Relaxed structures from a DFT study of these cases:
- La on Al's site with added H near the interface of amorphous Al2O3 on amorphous InGaZnO4
- La on Al's site near the interface of amorphous Al2O3 on amorphous InGaZnO4

They can include metastable forms and reference structures, such as a clean host or a free molecule. Learned potentials proposed many of the starting structures, and made any amorphous part.

A periodic cell (Al51Ga20HIn20LaO158Zn20, charge +1), relaxed in r2SCAN:
271
Lattice="11 0 0 0 11 0 0 0 25.6374" pbc="T T T"
O 7.571 9.496 0.242
Ga 8.293 3.76 0.326
O 0.284 9.938 0.251
In 2.566 3.965 0.506
Zn 6.951 0.271 0.693
Zn 3.558 0.556 0.703
O 5.702 7.199 0.676
Ga 5.689 5.311 1.079
O 8.965 5.335 1.104
In 3.575 7.523 1.088
O 1.392 7.736 1.147
In 9.414 9.113 1.062
O 5.854 3.239 1.187
In 10.942 6.16 1.171
O 3.837 5.394 1.339
O 9.083 2.664 1.614
O 3.353 9.831 1.616
O 3.099 2.221 1.656
Zn 10.984 2.914 1.656
O 0.42 0.992 1.762
Zn 1.476 9.662 1.844
O 0.925 4.497 2.186
O 5.836 0.301 2.372
O 9.647 7.556 2.534
O 8.801 10.618 2.477
Ga 5.792 2.131 2.584
O 6.388 5.559 2.866
Zn 8.443 5.829 2.955
Ga 10.377 0.316 3.102
O 4.291 7.716 3.095
Ga 2.839 2.026 3.444
Zn 8.855 2.877 3.509
O 0.408 9.74 3.498
In 4.283 9.896 3.507
O 1.063 6.734 3.724
O 7.15 2.122 3.847
O 4.589 2.694 3.907
Zn 4.971 4.702 3.943
Ga 1.335 4.893 3.976
Ga 10.743 7.994 3.961
In 7.385 10.943 4.141
O 2.917 0.376 4.198
O 1.629 3.029 4.342
O 9.376 4.551 4.25
Zn 2.88 7.132 4.287
In 6.015 7.329 4.282
O 10.103 1.468 4.507
O 6.043 9.396 4.472
O 3.206 5.199 4.577
O 7.919 6.883 4.954
Zn 1.601 10.179 5.038
O 2.968 8.843 5.145
Ga 5.728 2.443 5.498
O 6.154 4.264 5.531
O 8.772 10.098 5.493
Zn 0.118 2.955 5.604
O 10.634 8.137 5.76
O 0.854 4.925 5.92
In 8.284 4.986 5.936
O 6.596 0.918 5.961
O 5.034 6.835 6.117
In 2.805 4.066 6.379
In 9.804 0.539 6.542
In 8.635 8.239 6.508
O 4.168 2.368 6.617
Zn 0.278 6.562 6.732
O 0.839 10.731 6.728
O 9.732 2.655 6.997
In 3.853 8.293 6.957
Zn 2.751 0.914 7.087
O 1.531 2.526 7.109
Zn 5.647 5.364 7.296
O 4.153 10.388 7.346
O 9.371 6.327 7.35
O 1.698 7.721 7.634
O 7.023 8.801 7.723
In 6.36 10.812 7.66
O 7.437 4.401 7.767
Ga 0.785 9.341 7.961
O 3.98 4.525 8.104
O 8.434 0.403 8.183
In 8.104 2.529 8.447
Ga 4.387 2.666 8.568
O 6.082 1.884 8.657
In 0.259 3.036 8.684
O 10.119 9.086 8.762
Zn 8.517 5.539 8.957
O 3.303 1.144 9.104
O 4.177 8.3 9.063
O 0.001 1.046 9.205
O 5.908 6.092 9.185
Ga 3.841 10.199 9.264
O 1.924 9.767 9.416
O 9.475 3.854 9.585
Zn 2.133 7.629 9.6
In 6.31 8.112 9.55
O 5.72 10.345 9.819
O 1.604 3.86 10.037
Ga 4.533 5.274 10.073
In 9.487 10.924 10.06
Zn 1.589 0.582 10.164
O 8.227 7.011 10.22
Ga 9.888 7.878 10.218
O 0.356 6.828 10.32
O 4.501 3.418 10.38
Zn 6.193 1.31 10.508
O 8.153 1.533 10.585
O 3.082 6.366 10.689
Ga 2.883 3.092 11.21
In 9.151 3.034 11.544
In 1.052 5.28 11.55
O 9.462 9.218 11.452
O 3.515 9.366 11.643
O 2.39 1.431 11.712
Zn 7.236 6.155 11.824
Ga 4.205 7.43 11.834
O 10.794 0.432 11.925
O 5.289 5.809 11.873
O 5.936 8.347 11.921
Zn 5.252 10.202 11.982
O 5.285 1.062 12.123
O 10.946 3.462 12.354
O 8.099 4.556 12.408
O 2.645 4.268 12.617
H 8.545 8.13 12.67
Ga 10.65 9.812 12.84
O 0.931 8.427 12.894
Ga 1.086 1.32 12.956
O 8.07 7.505 13.263
Ga 2.608 9.281 13.25
Zn 4.333 4.804 13.386
O 0.171 5.705 13.546
O 3.415 7.454 13.46
Ga 5.933 1.718 13.648
O 7.833 2.068 13.668
O 5.716 3.517 13.728
Ga 6.522 8.416 13.792
Al 7.486 3.888 13.928
O 1.579 10.762 13.896
Al 10.988 3.968 14.123
O 6.312 10.201 14.069
Al 0.86 7.189 14.202
O 9.66 10.356 14.31
O 0.539 2.227 14.419
O 7.075 5.332 14.847
O 9.313 3.758 14.939
In 9.33 1.31 14.954
O 10.543 7.918 15.041
O 3.143 9.258 15.109
O 4.12 5.668 15.28
Al 3.665 7.506 15.304
O 5.734 7.611 15.275
O 5.374 1.385 15.415
La 9.046 6.309 15.417
O 1.965 6.738 15.469
O 3.045 3.369 15.748
Al 1.974 10.456 15.709
Al 6.26 10.875 15.712
O 0.709 4.282 15.829
Al 9.838 9.333 15.761
Al 5.754 5.731 15.925
Al 2.443 5.054 15.971
Al 1.361 2.525 16.116
O 8.297 8.535 16.19
O 7.907 0.305 16.265
O 2.26 1.041 16.307
Al 4.567 2.724 16.393
O 0.386 9.947 16.43
O 10.509 1.917 16.659
O 5.668 4.106 16.822
O 5.579 9.703 16.813
Al 9.623 3.463 16.881
Al 6.718 8.267 16.941
O 3.877 7.633 17.243
O 7.962 2.741 17.337
O 8.866 5.019 17.337
O 6.681 6.434 17.357
Al 7.199 4.307 17.696
O 2.726 10.155 17.651
O 2.436 5.237 17.754
Al 4.19 9.272 17.814
Al 7.885 1.081 17.868
O 4.286 1.926 17.93
O 1.543 2.63 18.056
Al 0.921 9.619 18.109
Al 2.63 1.058 18.162
Al 2.685 6.871 18.328
O 1.336 7.955 18.485
O 10.321 3.505 18.599
O 6.45 0.486 18.667
Al 10.899 1.79 18.713
Al 1.156 4.327 18.686
O 6.844 8.524 18.726
O 10.224 9.131 18.724
O 9.323 0.819 18.84
O 0.918 0.247 18.867
O 0.099 5.761 18.873
Al 7.206 6.792 19.167
Al 9.439 5.059 19.25
Al 10.682 7.457 19.303
O 7.406 4.748 19.391
O 8.938 6.83 19.378
Al 5.098 1.502 19.489
O 4.554 9.316 19.61
Al 6.378 9.948 19.825
Al 9.464 10.313 19.756
O 3.337 0.882 19.897
O 3.414 6.742 19.935
O 5.914 6.408 20.341
O 1.885 4.27 20.361
O 0.474 1.933 20.492
O 5.965 2.792 20.471
O 7.968 10.219 20.579
Al 4.821 7.77 20.741
Al 0.986 0.213 20.77
Al 6.126 4.635 20.808
O 5.544 0.338 20.9
O 2.063 9.759 20.867
O 9.769 4.721 20.978
O 0.129 7.465 21.021
Al 3.76 10.467 20.965
Al 2.946 5.502 21.093
O 10.441 10.423 21.16
Al 1.319 3.023 21.511
O 6.191 8.777 21.464
O 4.374 4.592 21.651
Al 6.582 1.654 21.839
Al 1.658 8.183 21.804
Al 0.06 5.79 21.86
O 3.613 8.248 22.016
O 1.836 6.295 22.206
Al 7.568 9.619 22.186
O 8.25 2.349 22.267
O 7.172 4.874 22.315
Al 8.848 4.2 22.406
O 2.709 2.471 22.518
O 1.019 0.482 22.582
O 0.464 4.007 22.663
O 3.864 10.932 22.786
Al 4.149 3.394 22.941
Al 10.608 10.266 22.928
O 6.967 0.112 23.04
O 9.05 9.093 23.029
O 5.608 2.414 23.147
O 9.787 5.952 23.128
Al 2.487 0.876 23.342
O 0.76 8.868 23.299
O 5.014 6.439 23.627
Al 4.146 7.915 23.648
Al 6.574 5.774 23.727
Al 9.274 7.476 23.791
Al 5.339 10.836 23.775
Al 8.703 1.74 23.888
O 9.998 0.555 24.221
O 9.312 3.554 24.212
O 7.573 7.178 24.214
O 5.364 9.126 24.264
Al 0.094 3.966 24.35
O 4.06 3.497 24.707
O 2.832 8.069 24.781
O 2.158 0.566 25.002
Al 5.713 2.659 25.037
Al 1.048 8.409 25.032
O 6.692 4.618 25.109
O 7.502 1.968 25.197
O 0.995 5.181 25.227
Al 6.559 8.235 25.227
O 5.198 0.825 25.255
O 10.265 7.685 25.254
O 0.588 2.608 25.364
Al 0.45 0.774 25.527

A periodic cell (Al51Ga20HIn20LaO158Zn20, charge +1), relaxed in r2SCAN:
271
Lattice="11 0 0 0 11 0 0 0 25.6374" pbc="T T T"
Ga 8.313 3.74 0.33
O 7.608 9.493 0.251
O 0.307 9.927 0.251
In 2.595 3.951 0.508
Zn 6.96 0.258 0.701
Zn 3.596 0.538 0.699
O 5.739 7.183 0.667
Ga 5.717 5.297 1.093
O 9.007 5.308 1.099
In 3.616 7.519 1.082
O 1.428 7.725 1.138
In 9.444 9.108 1.081
O 5.888 3.226 1.198
In 10.978 6.15 1.171
O 3.863 5.388 1.339
O 3.116 2.202 1.644
O 9.082 2.637 1.627
O 3.383 9.81 1.611
Zn 10.979 2.887 1.651
O 0.433 0.972 1.773
Zn 1.507 9.652 1.834
O 0.944 4.451 2.17
O 5.833 0.288 2.353
O 9.656 7.53 2.528
O 8.827 10.578 2.547
Ga 5.824 2.109 2.593
O 6.421 5.546 2.883
Zn 8.473 5.789 2.947
Ga 10.401 0.314 3.135
O 4.364 7.704 3.088
Ga 2.866 2.011 3.43
Zn 8.865 2.836 3.529
O 0.421 9.714 3.471
In 4.352 9.891 3.484
O 1.074 6.7 3.662
O 7.164 2.075 3.87
O 4.608 2.689 3.899
Ga 1.331 4.859 3.947
Ga 10.763 7.963 3.945
Zn 4.998 4.701 3.976
O 2.973 0.364 4.191
Zn 2.897 7.109 4.198
In 7.466 10.937 4.24
O 9.36 4.525 4.25
In 6.089 7.327 4.293
O 1.659 2.989 4.368
O 10.099 1.448 4.545
O 6.101 9.393 4.474
O 3.204 5.186 4.555
O 7.97 6.889 5.017
Zn 1.63 10.161 4.961
O 2.979 8.808 5.084
Ga 5.702 2.411 5.506
Zn 0.056 2.907 5.604
O 6.16 4.215 5.558
O 10.695 8.121 5.737
O 8.795 10.144 5.686
O 0.801 4.878 5.841
O 6.554 0.897 5.993
In 8.298 4.965 5.959
O 5.083 6.781 6.109
In 2.724 4.004 6.299
O 4.086 2.348 6.58
In 8.712 8.234 6.615
Zn 0.3 6.511 6.69
O 0.94 10.734 6.68
In 9.841 0.523 6.814
In 3.872 8.24 6.876
Zn 2.699 0.88 6.968
O 9.621 2.67 7.032
O 1.439 2.533 7.154
Zn 5.662 5.354 7.32
O 9.443 6.248 7.348
O 4.169 10.339 7.267
O 1.765 7.607 7.575
O 6.968 8.739 7.735
In 6.369 10.763 7.675
O 7.392 4.485 7.811
Ga 0.85 9.228 7.767
O 3.898 4.519 8.034
O 8.329 0.439 8.344
O 10.12 9.01 8.357
Ga 4.251 2.62 8.534
In 7.947 2.591 8.535
O 5.93 1.871 8.645
In 0.116 3.078 8.703
O 3.224 1.074 9.009
Zn 8.615 5.499 8.993
O 4.094 8.235 8.992
O 10.859 1.007 9.101
Ga 3.801 10.151 9.13
O 1.891 9.71 9.337
O 5.763 6.008 9.377
In 6.187 8.039 9.54
Zn 2.147 7.625 9.607
O 9.386 3.821 9.678
Ga 4.193 5.22 9.816
O 5.592 10.267 9.838
Zn 1.521 0.563 9.913
Ga 9.928 8.069 9.934
O 1.457 3.972 10.009
O 8.29 7.167 9.976
In 9.324 0.272 10.314
O 0.319 6.938 10.265
O 4.234 3.413 10.364
Zn 5.924 1.28 10.503
O 7.82 1.743 10.597
O 3.038 6.317 10.762
Ga 2.612 3.095 11.223
O 9.54 9.399 11.18
In 0.759 5.338 11.542
O 2.03 1.402 11.556
In 8.829 3.033 11.849
Zn 7.821 6.715 11.775
O 3.542 9.08 11.835
O 7.619 4.823 11.945
O 6.059 8.131 11.959
Zn 5.257 10.012 12.006
Ga 4 7.23 12.13
O 5.178 0.872 12.163
O 10.127 1.012 12.169
O 10.601 3.778 12.377
O 2.245 4.194 12.654
O 4.97 5.814 12.686
Ga 0.807 1.166 12.898
O 0.659 8.426 12.891
Al 6.232 4.703 12.954
Ga 9.942 9.128 12.995
Ga 2.344 9.271 13.212
O 5.249 3.352 13.348
O 8.499 7.813 13.264
O 7.771 2.093 13.535
Ga 5.966 1.697 13.57
O 2.782 7.272 13.59
O 0.102 5.768 13.694
Zn 3.703 4.453 13.819
Ga 6.789 8.434 13.752
O 1.641 10.835 13.879
O 6.391 10.172 14.04
Al -0.001 3.997 14.136
O 0.562 2.265 14.337
Al 0.968 7.173 14.252
O 9.665 10.307 14.38
O 6.95 5.043 14.626
In 9.286 1.359 14.789
H 7.425 4.203 14.821
O 9.41 3.745 15.04
O 10.618 7.906 15.141
O 3.117 9.223 15.059
O 6.215 7.47 15.226
La 9.07 6.327 15.345
O 5.431 1.397 15.367
O 4.091 5.815 15.412
Al 3.376 7.495 15.448
O 3.183 3.459 15.637
Al 2.053 10.517 15.676
Al 6.31 10.873 15.669
O 1.811 6.702 15.777
O 0.796 4.229 15.874
Al 5.766 5.769 15.928
Al 9.953 9.347 15.87
Al 1.289 2.47 16.078
Al 2.414 5.041 16.143
O 7.931 0.356 16.218
O 2.362 1.107 16.265
O 8.455 8.532 16.332
Al 4.64 2.707 16.365
O 0.51 9.985 16.442
O 10.543 1.879 16.642
O 5.744 4.108 16.742
O 5.645 9.644 16.735
Al 9.643 3.447 16.86
Al 6.835 8.245 16.925
O 8.892 5.036 17.303
O 3.892 7.665 17.265
O 7.989 2.752 17.397
O 6.711 6.383 17.373
O 2.833 10.208 17.625
Al 7.234 4.324 17.712
Al 7.924 1.073 17.841
Al 4.283 9.293 17.816
O 4.351 1.968 17.918
O 2.534 5.189 17.89
O 1.587 2.628 18.04
Al 1.024 9.634 18.116
Al 2.695 1.092 18.152
Al 2.733 6.868 18.381
O 1.416 7.98 18.538
O 6.483 0.456 18.638
O 10.36 3.505 18.584
Al 10.933 1.778 18.681
Al 1.175 4.302 18.728
O 6.854 8.501 18.719
O 10.299 9.139 18.694
O 9.363 0.797 18.819
O 0.989 0.256 18.862
O 0.146 5.768 18.852
Al 9.482 5.071 19.232
Al 7.248 6.782 19.187
Al 10.735 7.465 19.294
O 7.452 4.765 19.404
O 8.983 6.844 19.376
Al 5.162 1.507 19.478
O 4.599 9.322 19.616
Al 9.513 10.298 19.736
Al 6.422 9.938 19.824
O 3.41 0.902 19.878
O 3.467 6.74 19.977
O 1.894 4.267 20.404
O 5.958 6.408 20.365
O 0.503 1.934 20.475
O 6.022 2.796 20.463
O 8.018 10.19 20.561
Al 1.018 0.218 20.764
Al 6.171 4.634 20.824
Al 4.864 7.77 20.764
O 5.606 0.344 20.893
O 2.112 9.779 20.867
O 9.814 4.73 20.963
O 0.18 7.465 21.015
Al 3.808 10.487 20.956
Al 2.981 5.49 21.119
O 10.482 10.413 21.148
Al 1.329 3.004 21.533
O 6.23 8.783 21.471
O 4.412 4.575 21.656
Al 6.63 1.66 21.837
Al 1.704 8.189 21.805
Al 0.1 5.791 21.857
O 3.647 8.259 22.026
O 1.871 6.292 22.226
Al 7.615 9.618 22.18
O 8.297 2.348 22.264
O 7.219 4.867 22.325
Al 8.904 4.205 22.405
O 2.734 2.468 22.53
O 1.046 0.496 22.574
O 0.461 3.987 22.674
O 3.907 10.943 22.775
Al 4.182 3.379 22.945
Al 10.643 10.265 22.922
O 7.017 0.111 23.035
O 9.092 9.086 23.025
O 5.646 2.408 23.144
O 9.819 5.951 23.119
Al 2.519 0.865 23.344
O 0.802 8.875 23.297
O 5.055 6.441 23.61
Al 6.611 5.767 23.735
Al 4.185 7.916 23.653
Al 9.309 7.471 23.793
Al 5.383 10.836 23.765
Al 8.733 1.732 23.887
O 10.03 0.547 24.217
O 9.336 3.548 24.225
O 7.611 7.172 24.219
O 5.404 9.128 24.267
Al 0.116 3.949 24.365
O 4.094 3.487 24.71
O 2.868 8.066 24.779
O 2.184 0.545 25.001
Al 5.746 2.654 25.041
Al 1.08 8.402 25.029
O 6.715 4.608 25.115
O 5.226 0.821 25.245
O 7.529 1.957 25.195
O 1.028 5.165 25.227
Al 6.598 8.231 25.23
O 10.3 7.677 25.254
O 0.612 2.589 25.371
Al 0.477 0.758 25.531

A periodic cell (Al51Ga20HIn20LaO158Zn20, charge +1), relaxed in r2SCAN:
271
Lattice="11 0 0 0 11 0 0 0 25.6374" pbc="T T T"
O 0.271 9.919 0.235
Ga 8.282 3.741 0.33
O 7.574 9.488 0.252
In 2.563 3.962 0.52
Zn 6.926 0.257 0.68
Zn 3.556 0.548 0.706
O 5.703 7.189 0.67
Ga 5.693 5.307 1.093
O 8.972 5.315 1.09
In 3.581 7.524 1.095
O 1.39 7.72 1.136
In 9.414 9.094 1.083
O 5.865 3.232 1.191
In 10.947 6.14 1.16
O 3.839 5.395 1.344
O 9.07 2.648 1.624
O 3.356 9.819 1.621
O 3.099 2.21 1.654
Zn 10.975 2.892 1.653
O 0.407 0.969 1.758
Zn 1.478 9.652 1.819
O 0.932 4.473 2.171
O 5.83 0.287 2.353
O 9.669 7.523 2.539
O 8.824 10.571 2.537
Ga 5.823 2.11 2.581
O 6.425 5.563 2.872
Zn 8.472 5.793 2.949
Ga 10.398 0.301 3.13
O 4.36 7.716 3.092
Ga 2.889 2.026 3.448
Zn 8.877 2.852 3.532
O 0.432 9.716 3.482
In 4.33 9.896 3.495
O 1.114 6.711 3.697
O 7.171 2.081 3.851
O 4.634 2.7 3.899
Zn 5.03 4.706 3.982
Ga 1.37 4.872 3.959
Ga 10.783 7.959 3.954
O 2.975 0.384 4.229
O 9.388 4.539 4.249
In 7.46 10.929 4.219
O 1.655 3.012 4.324
Zn 2.933 7.119 4.262
In 6.101 7.345 4.289
O 10.113 1.449 4.533
O 6.083 9.412 4.489
O 3.242 5.188 4.567
O 7.988 6.916 5.014
Zn 1.631 10.16 4.993
O 3.012 8.836 5.116
Ga 5.793 2.428 5.489
O 6.223 4.245 5.543
Zn 0.139 2.912 5.591
O 8.825 10.107 5.615
O 10.731 8.119 5.75
O 0.877 4.888 5.894
O 6.696 0.941 6.016
In 8.331 5.006 5.955
O 5.102 6.806 6.101
In 2.832 4.06 6.363
O 4.195 2.356 6.557
In 8.761 8.245 6.628
In 9.857 0.524 6.688
Zn 0.352 6.529 6.719
O 0.917 10.735 6.698
In 3.943 8.288 6.906
Zn 2.817 0.895 6.954
O 9.747 2.646 7.028
O 1.559 2.502 7.091
Zn 5.687 5.369 7.329
O 4.247 10.393 7.275
O 9.464 6.279 7.367
O 1.827 7.65 7.584
In 6.45 10.827 7.715
O 7.475 4.451 7.803
O 7.068 8.803 7.778
Ga 0.862 9.249 7.819
O 4.026 4.504 8.078
O 8.467 0.434 8.335
In 8.091 2.588 8.498
Ga 4.402 2.675 8.503
O 10.159 8.932 8.459
O 6.072 1.88 8.637
In 0.283 3.05 8.649
O 3.344 1.149 9.04
Zn 8.576 5.571 8.998
O 4.236 8.316 9.02
O 10.973 1.058 9.236
O 5.968 6.094 9.236
Ga 3.903 10.221 9.153
O 1.983 9.766 9.289
O 9.581 3.914 9.598
Zn 2.3 7.7 9.577
In 6.341 8.125 9.599
O 5.696 10.36 9.874
Zn 1.651 0.579 9.953
O 1.682 3.804 9.992
Ga 9.973 7.981 10.05
Ga 4.685 5.239 10.204
O 8.33 7.079 10.245
In 9.4 0.259 10.317
O 4.551 3.363 10.392
O 0.493 7.004 10.361
Zn 6.065 1.502 10.573
O 7.995 1.845 10.597
O 3.2 6.359 10.677
Ga 2.908 2.999 11.206
O 9.683 9.415 11.239
In 1.314 5.365 11.369
O 2.207 1.378 11.615
In 9.32 3.159 11.592
O 3.406 9.235 11.697
Zn 5.119 10.18 11.947
O 5.388 5.823 11.956
Zn 7.408 6.317 11.968
Ga 4.252 7.403 11.966
O 5.96 8.368 12.029
O 5.194 1.034 12.179
O 10.211 1.228 12.151
O 10.954 4.136 12.437
O 8.104 4.591 12.445
O 2.733 4.249 12.553
Ga 0.919 1.216 12.881
Ga 9.807 8.993 13.038
H 10.311 6.039 13.238
O 0.569 8.268 13.21
Ga 2.325 9.136 13.206
O 8.359 7.742 13.326
Zn 4.382 4.739 13.403
O 3.236 7.347 13.459
Ga 5.965 1.609 13.701
O 7.809 2.059 13.74
O 5.705 3.43 13.766
O 1.507 10.754 13.796
Al 7.464 3.877 13.937
Ga 6.716 8.507 13.872
O 10.74 5.919 14.096
O 6.401 10.288 14.114
Al 10.927 4.046 14.239
O 0.531 2.3 14.312
O 9.538 10.237 14.332
In 9.451 1.281 14.74
Al 0.67 7.352 14.73
O 7.005 5.354 14.798
O 9.267 3.765 14.999
O 2.849 9.15 15.091
O 5.632 7.648 15.208
O 4.089 5.646 15.279
Al 3.621 7.489 15.273
O 5.497 1.354 15.513
O 1.956 6.686 15.624
Al 1.824 10.503 15.601
La 8.817 6.406 15.715
O 10.418 7.99 15.702
O 3.076 3.325 15.751
O 0.775 4.267 15.83
Al 6.381 10.84 15.793
Al 5.71 5.668 15.921
Al 2.487 4.996 16.012
Al 9.56 9.537 16.013
Al 1.351 2.506 16.074
O 7.975 8.613 16.113
O 2.267 1.031 16.248
O 8.115 0.139 16.35
Al 4.578 2.652 16.391
O 0.26 10.17 16.433
O 10.497 1.9 16.571
O 5.64 4.065 16.833
O 5.46 9.751 16.809
Al 9.521 3.358 16.866
Al 6.455 8.241 16.925
O 6.608 6.435 17.316
O 3.884 7.653 17.251
O 7.889 2.622 17.354
O 8.741 4.884 17.394
O 2.655 10.169 17.662
Al 7.118 4.143 17.777
O 2.462 5.199 17.792
Al 4.109 9.305 17.839
Al 7.92 0.99 17.909
O 4.265 1.887 17.937
O 1.519 2.595 18.041
Al 0.867 9.648 18.042
Al 2.606 1.034 18.146
Al 2.645 6.875 18.291
O 1.282 7.968 18.413
O 10.289 3.459 18.573
O 10.139 9.132 18.631
O 6.444 0.44 18.656
Al 10.901 1.774 18.744
Al 1.13 4.305 18.655
O 6.729 8.49 18.707
O 0.05 5.737 18.778
O 0.881 0.226 18.897
O 9.334 0.815 18.902
Al 7.136 6.765 19.133
Al 9.404 5.028 19.211
Al 10.647 7.441 19.216
O 8.887 6.809 19.259
O 7.324 4.732 19.413
Al 5.074 1.475 19.491
O 4.502 9.325 19.624
Al 6.344 9.916 19.823
Al 9.461 10.281 19.767
O 3.305 0.875 19.905
O 3.349 6.762 19.92
O 1.827 4.272 20.35
O 5.858 6.4 20.335
O 0.459 1.918 20.512
O 5.929 2.779 20.464
O 7.952 10.154 20.557
Al 4.774 7.768 20.732
Al 0.973 0.192 20.781
Al 6.072 4.631 20.826
O 5.532 0.328 20.892
O 9.727 4.73 20.941
O 0.102 7.445 20.941
O 2.047 9.742 20.878
Al 3.733 10.465 20.97
Al 2.9 5.504 21.069
O 10.437 10.376 21.163
Al 1.293 3.025 21.514
O 6.151 8.769 21.462
O 4.322 4.586 21.643
Al 6.559 1.652 21.838
Al 0.019 5.79 21.824
Al 1.627 8.164 21.781
O 3.582 8.217 22.023
O 1.784 6.286 22.188
Al 7.539 9.601 22.18
O 8.23 2.346 22.258
O 7.143 4.868 22.314
Al 8.828 4.205 22.395
O 2.674 2.472 22.534
O 1 0.453 22.594
O 0.405 3.999 22.645
O 3.847 10.93 22.783
Al 4.119 3.396 22.948
Al 10.587 10.243 22.936
O 6.945 0.104 23.023
O 9.021 9.083 23.029
O 5.586 2.422 23.14
O 9.749 5.957 23.091
Al 2.467 0.867 23.349
O 0.725 8.825 23.285
O 4.993 6.418 23.63
Al 4.135 7.899 23.648
Al 6.557 5.765 23.735
Al 9.257 7.469 23.793
Al 5.322 10.824 23.769
Al 8.693 1.74 23.88
O 9.976 0.542 24.215
O 9.293 3.551 24.207
O 7.558 7.169 24.214
Al 0.08 3.946 24.344
O 5.359 9.116 24.26
O 4.048 3.492 24.714
O 2.826 8.069 24.782
O 2.147 0.553 25.009
Al 5.705 2.66 25.035
Al 1.037 8.386 25.022
O 6.683 4.607 25.11
O 5.186 0.821 25.242
O 7.491 1.958 25.189
O 0.992 5.16 25.21
Al 6.557 8.232 25.23
O 10.251 7.665 25.254
O 0.563 2.587 25.356
Al 0.434 0.757 25.524
